Computed values

Li2Te, (111)-oriented film, around 11 angstroms thick, outermost lithium swapped out for sodium / PBE / average distance from each atom to its closest neighbor 2.849 Å / out-of-plane distance between the outermost atoms 10.02 Å / nearest-neighbor distance between a substituted site and the rest of the film 2.936 Å
NbW3S8 in No. 8, two-dimensional crystal, 2-layer / r2SCAN+D3(BJ) / average distance from each atom to its closest neighbor 2.410 Å / out-of-plane distance between the outermost atoms 9.168 Å / mean layer spacing 6.062 Å
L10 NiPt in No. 123, (110) surface plane, 9.6 Å thick layer / PBE / average distance from each atom to its closest neighbor 2.600 Å / film thickness t from the outermost nuclear positions 7.642 Å / shortest nearest-neighbor distance 2.575 Å
TiP in No. 194, (11-20) surface plane, 3.5 Å thick layer / PBEsol / average distance from each atom to its closest neighbor 2.378 Å / film thickness t from the outermost nuclear positions 2.295 Å / shortest nearest-neighbor distance 2.377 Å
zinc-blende HgS, (110) surface plane, 8.3 Å thick layer / PBEsol / average distance from each atom to its closest neighbor 2.486 Å / film thickness t from the outermost nuclear positions 6.625 Å / shortest nearest-neighbor distance 2.483 Å
1T-TaS2 in No. 164, two-dimensional crystal, 2-layer / r2SCAN+D3(BJ) / average distance from each atom to its closest neighbor 2.465 Å / out-of-plane distance between the outermost atoms 8.977 Å / mean layer spacing 5.942 Å
TiSi in No. 65, (010) surface plane, 8.3 Å thick layer / PBEsol / average distance from each atom to its closest neighbor 2.617 Å / film thickness t from the outermost nuclear positions 6.160 Å / shortest nearest-neighbor distance 2.616 Å
Te in No. 221, (001) surface plane, 16.0 Å thick layer / PBE / average distance from each atom to its closest neighbor 3.133 Å / film thickness t from the outermost nuclear positions 12.59 Å / shortest nearest-neighbor distance 3.124 Å
alpha-Ga2O3, (0001) surface plane, 4.5 Å thick layer / PBEsol / average distance from each atom to its closest neighbor 1.826 Å / film thickness t from the outermost nuclear positions 2.780 Å / shortest nearest-neighbor distance 1.788 Å
FeNiB in Ima2, (010) surface, 10.0 Å film / PBEsol / average distance from each atom to its closest neighbor 2.041 Å / film thickness t from the outermost nuclear positions 9.015 Å / shortest nearest-neighbor distance 1.911 Å
TaNbCTe in No. 44, (100) surface plane, 6.4 Å thick layer / PBE / average distance from each atom to its closest neighbor 2.188 Å / film thickness t from the outermost nuclear positions 4.919 Å / shortest nearest-neighbor distance 1.590 Å
Zr3Cd, (111)-oriented film, around 8 angstroms thick, outermost cadmium swapped out for aluminum / PBEsol / average distance from each atom to its closest neighbor 3.027 Å / out-of-plane distance between the outermost atoms 4.923 Å / nearest-neighbor distance between a substituted site and the rest of the film 3.023 Å